Computed values

TiPN3 (Cmc2_1, orthorhombic) | r2SCAN | mean atomic volume: 11.2 Å³ per atom
K8Li6Be6SiF30 (Pm-3) | r²SCAN+rVV10 | mass density: 2.07 g/cm3 | cohesive energy Ec: 4.76 eV atom⁻¹
LaCo2B2N (I4/mmm, tetragonal) | r2SCAN | net magnetization: 0.00 μB per atom
NaAsTe2 (C2/c, monoclinic) | an independent-particle absorption spectrum (r²SCAN, shifted to HSE06's gap) (remark: by direct transitions alone, 0.16 eV above the indirect gap) | E(α = 1 μm⁻¹): 1.32 eV